Calculated properties

DFT (PBEsol) gives the band of the antisymmetric C-H stretch of CH3 bonded to two Al (the higher in wavenumber of 2 such; one mode per cell) at the reacting site after the step O-SiMe3* + Al2Me6 → O-Al2Me5* + SiMe4 (earlier: SiMe3(NMe2) binds at O-H and loses NMe2 as HNMe2) on α-cristobalite SiO$_{2}$(101) with a single-silanol density of 4.9 nm⁻² (slab model with a cell area of 1.6 nm²) (remark: not checked against measurements; the product may have lower forms; rough, from few k-points) an infrared intensity (per cell, summed over both in-plane directions) of 0.3 km/mol.
DFT (PBEsol) predicts that the band of the scissor of NH2 bonded to Si (3 modes per cell) at the reacting site before the step N-H* + RuCp2 → N-Ru(C5H5)* + CpH on β-Si3N4(0001) with 6.0 NH2 and 6.0 NH per nm² (1.5 nm² cell) (remark: not checked against measurements; rough, from few k-points) has an infrared intensity (per cell, summed over both in-plane directions) of 29 km/mol.
r²SCAN+rVV10 predicts that the band of the symmetric Si-Cl stretch of Cl bonded to Si (mixed with the Si-Si stretch of SiH bonded to two Cl and Si; one mode per cell) at the reacting site after the step SiHCl3(g) → SiHCl2* + Cl* (at two neighbouring top atoms (bare Si and bare Si)) on otherwise H-covered Si(111) (1.2 nm² cell) (remark: not checked against measurements; the product may have lower forms) has an infrared intensity (per cell, field normal to the surface) of 29 km/mol.